With r2SCAN+rVV10 shifted to the HSE06 gap, we obtain for C24H24MnN6O4 (space group P-1) a direct absorption onset at α = 1 μm⁻¹ of 3.46 eV, a calculated energy difference ΔE (absorption onset minus band gap) of 0.00 eV, a direct absorption onset at α = 10 μm⁻¹ of 3.60 eV, a direct-transition absorption coefficient α(589 nm) of 0.00 per μm and a theoretical maximum power conversion efficiency of a 0.5 μm thick solar cell from direct absorption of 1.3 %.

With r2SCAN shifted to the HSE06 gap, we obtain for LaHf2F11 (space group Ibam) a direct absorption onset at α = 1 μm⁻¹ of 9.22 eV, a calculated energy difference ΔE (absorption onset minus band gap) of 0.21 eV, a direct absorption onset at α = 10 μm⁻¹ of 9.46 eV, a direct-transition absorption coefficient α(589 nm) of 0.00 per μm and a theoretical maximum power conversion efficiency of a 0.5 μm thick solar cell from direct absorption of 0.0 %.

Calculations on Al2O3 (space group P2/c) with r2SCAN shifted to the HSE06 gap yield a direct absorption onset at α = 1 μm⁻¹ of 6.76 eV, a calculated energy difference ΔE (absorption onset minus band gap) of 0.45 eV, a direct absorption onset at α = 10 μm⁻¹ of 8.27 eV, a direct-transition absorption coefficient α(589 nm) of 0.00 per μm and a theoretical maximum power conversion efficiency of a 0.5 μm thick solar cell from direct absorption of 0.0 %.

With r2SCAN+rVV10 shifted to the HSE06 gap, we obtain for RbSmCdCl6 (space group P-31c) (remark: 4f levels left out) a direct absorption onset at α = 1 μm⁻¹ of 5.73 eV, a calculated energy difference ΔE (absorption onset minus band gap) of 0.06 eV, a direct absorption onset at α = 10 μm⁻¹ of 6.12 eV, a direct-transition absorption coefficient α(589 nm) of 0.00 per μm and a theoretical maximum power conversion efficiency of a 0.5 μm thick solar cell from direct absorption of 0.0 %.

Calculations on CdPdF6 (space group R-3) with r2SCAN shifted to the HSE06 gap yield a direct absorption onset at α = 1 μm⁻¹ of 4.28 eV, a calculated energy difference ΔE (absorption onset minus band gap) of 0.20 eV, a direct absorption onset at α = 10 μm⁻¹ of 4.43 eV, a direct-transition absorption coefficient α(589 nm) of 0.00 per μm and a theoretical maximum power conversion efficiency of a 0.5 μm thick solar cell from direct absorption of 0.0 %.

Calculations on TlUO3F (space group P21/m) with r2SCAN shifted to the HSE06 gap + SOC yield a direct absorption onset at α = 1 μm⁻¹ of 3.34 eV, a calculated energy difference ΔE (absorption onset minus band gap) of 0.10 eV, a direct absorption onset at α = 10 μm⁻¹ of 3.83 eV, a direct-transition absorption coefficient α(589 nm) of 0.00 per μm and a theoretical maximum power conversion efficiency of a 0.5 μm thick solar cell from direct absorption of 2.0 %.

Calculations on ZrSnF6 (space group P2/c) with r2SCAN+rVV10 shifted to the HSE06 gap yield a direct absorption onset at α = 1 μm⁻¹ of 5.03 eV, a calculated energy difference ΔE (absorption onset minus band gap) of 0.00 eV, a direct absorption onset at α = 10 μm⁻¹ of 5.34 eV, a direct-transition absorption coefficient α(589 nm) of 0.00 per μm and a theoretical maximum power conversion efficiency of a 0.5 μm thick solar cell from direct absorption of 0.0 %.

Calculations on KRa2Cr2F11 (space group I4/mmm) with r2SCAN+U shifted to the HSE06 gap yield a direct absorption onset at α = 1 μm⁻¹ of 6.88 eV, a calculated energy difference ΔE (absorption onset minus band gap) of 1.03 eV, a direct absorption onset at α = 10 μm⁻¹ of 6.91 eV, a direct-transition absorption coefficient α(589 nm) of 0.00 per μm and a theoretical maximum power conversion efficiency of a 0.5 μm thick solar cell from direct absorption of 0.0 %.

Calculations on Sr2AgO2F (space group R-3m) with r2SCAN shifted to the HSE06 gap yield a direct absorption onset at α = 1 μm⁻¹ of 4.63 eV, a calculated energy difference ΔE (absorption onset minus band gap) of 0.77 eV, a direct absorption onset at α = 10 μm⁻¹ of 4.67 eV, a direct-transition absorption coefficient α(589 nm) of 0.00 per μm and a theoretical maximum power conversion efficiency of a 0.5 μm thick solar cell from direct absorption of 0.0 %.

Calculations on C8H10FeN4O6S2 (space group P-1) with r2SCAN+rVV10 shifted to the HSE06 gap yield a direct absorption onset at α = 1 μm⁻¹ of 3.93 eV, a calculated energy difference ΔE (absorption onset minus band gap) of 0.60 eV, a direct absorption onset at α = 10 μm⁻¹ of 5.20 eV, a direct-transition absorption coefficient α(589 nm) of 0.00 per μm and a theoretical maximum power conversion efficiency of a 0.5 μm thick solar cell from direct absorption of 0.3 %.

Calculations on GdSBr (space group P21/c) with r2SCAN+rVV10 shifted to the HSE06 gap yield a direct absorption onset at α = 1 μm⁻¹ of 3.59 eV, a calculated energy difference ΔE (absorption onset minus band gap) of 0.03 eV, a direct absorption onset at α = 10 μm⁻¹ of 3.98 eV, a direct-transition absorption coefficient α(589 nm) of 0.00 per μm and a theoretical maximum power conversion efficiency of a 0.5 μm thick solar cell from direct absorption of 0.9 %.

With r2SCAN+U+rVV10 shifted to the HSE06 gap, we obtain for HgMn3Cl8 (space group R-3m) a direct absorption onset at α = 1 μm⁻¹ of 4.29 eV, a calculated energy difference ΔE (absorption onset minus band gap) of 1.03 eV, a direct absorption onset at α = 10 μm⁻¹ of 5.27 eV, a direct-transition absorption coefficient α(589 nm) of 0.00 per μm and a theoretical maximum power conversion efficiency of a 0.5 μm thick solar cell from direct absorption of 0.1 %.

Calculations on Sc(NH3)Cl3 (space group P-1) with r2SCAN+rVV10 shifted to the HSE06 gap yield a direct absorption onset at α = 1 μm⁻¹ of 5.43 eV, a calculated energy difference ΔE (absorption onset minus band gap) of 0.14 eV, a direct absorption onset at α = 10 μm⁻¹ of 5.58 eV, a direct-transition absorption coefficient α(589 nm) of 0.00 per μm and a theoretical maximum power conversion efficiency of a 0.5 μm thick solar cell from direct absorption of 0.0 %.

Calculations on Cs2KBi2Cl9 (space group P321) with r2SCAN+rVV10 shifted to the HSE06 gap yield a direct absorption onset at α = 1 μm⁻¹ of 4.12 eV, a calculated energy difference ΔE (absorption onset minus band gap) of 0.02 eV, a direct absorption onset at α = 10 μm⁻¹ of 4.35 eV, a direct-transition absorption coefficient α(589 nm) of 0.00 per μm and a theoretical maximum power conversion efficiency of a 0.5 μm thick solar cell from direct absorption of 0.0 %.

With r2SCAN+U shifted to the HSE06 gap, we obtain for KPb2MoF8 (space group P2/m) a direct absorption onset at α = 1 μm⁻¹ of 3.95 eV, a calculated energy difference ΔE (absorption onset minus band gap) of 0.46 eV, a direct absorption onset at α = 10 μm⁻¹ of 5.42 eV, a direct-transition absorption coefficient α(589 nm) of 0.00 per μm and a theoretical maximum power conversion efficiency of a 0.5 μm thick solar cell from direct absorption of 0.2 %.

Calculations on C14H18BrNO3S (space group P-1) with r2SCAN+rVV10 shifted to the HSE06 gap yield a direct absorption onset at α = 1 μm⁻¹ of 5.04 eV, a calculated energy difference ΔE (absorption onset minus band gap) of 0.01 eV, a direct absorption onset at α = 10 μm⁻¹ of 5.06 eV, a direct-transition absorption coefficient α(589 nm) of 0.00 per μm and a theoretical maximum power conversion efficiency of a 0.5 μm thick solar cell from direct absorption of 0.0 %.